Simulation summary

* antiparallel bilayer of WSe2 sliding from AbA BaB to AbA CbC stacking, sites lettered from the bottom, anions in capitals: rev-vdW-DF2 (remark: not checked against measurements; sensitive to the choice of valence shells) interlayer binding energy (BE) for the stacking sequence AbA BaB 22.90 meV Å⁻², activation barrier Ea for lateral sliding from the AbA BaB stacking order 29.89 meV per unit cell, sliding barrier per unit area Eb/A from AbA BaB stacking 3.171 meV Å⁻², activation barrier Ea along the sliding path from AbA CbC stacking 3.38 meV per unit cell, peak interlayer shear stress on sliding from AbA BaB stacking 644 MPa
* 4-layer stack of BN in Ab Bc Cb Ac stacking, sites lettered from the bottom, anions in capitals: DFT-LDA (remark: not checked against measurements; the LDA lacks long-range dispersion) interlayer binding energy per van der Waals gap 10.17 meV Å⁻²
* antiparallel bilayer of MoS2 sliding from AbA BaB to AbA CbC stacking, sites lettered from the bottom, anions in capitals: optB86b-vdW (remark: not checked against measurements; sensitive to the choice of valence shells) interlayer binding energy (BE) for the stacking sequence AbA BaB 25.15 meV Å⁻², activation barrier Ea for lateral sliding from the AbA BaB stacking order 21.46 meV per unit cell, sliding barrier per unit area Eb/A from AbA BaB stacking 2.480 meV Å⁻², activation barrier Ea along the sliding path from AbA CbC stacking 5.89 meV per unit cell, peak interlayer shear stress on sliding from AbA BaB stacking 567 MPa
* AcBbA BcCaB → AcBbA CaAbC sliding pathway of bilayer α-In2Se3 with its four-coordinate sides face to face, at +2% biaxial strain, sites lettered from the bottom, anions in capitals: optB86b-vdW (remark: not checked against measurements; a layer's own planes slip at some shifts, so it may keep its form only by symmetry; sensitive to the choice of valence shells) binding energy per area between adjacent layers 18.77 meV Å⁻², peak interlayer shear stress τ_max 346 MPa